compound  space group  case  functional  ionization potential (IP) [eV]
(11-20)-oriented trigonal CsKNa2Te2 surface  P-3m1  10.7 Å thick layer  MS-PBEl  3.91